At the r2SCAN meta-GGA level, the 8 O atoms (those within 4 Å of the defect) at an O vacancy (charge +2; the missing O was bonded to 2 Ga and 1 Zn; nearest metals Ga at 1.8 Å, Ga at 2.0 Å, Zn at 2.3 Å, Zn at 3.0 Å and Zn at 3.7 Å) in reduced-density amorphous InGaZnO4 (ρ = 5.24 g cm⁻³) (remark: not checked against measurements; a learned potential made the glass; includes a lasting rearrangement of the glass; without the cell's charged background, about 0.2 eV higher per unit of positive charge) shows a mean O 1s ΔBE (initial state, same atoms, defective minus defect-free) of 0.10 eV. At the RPBE//rev-vdW-DF2 level, the surface reaction CH3NC(CH3)O(ads) + O(ads) → CH3C(O)NCH2(ads) + OH(ads) on Rh(111) shows a transition-state energy relative to the separately adsorbed reactants of 1.68 eV.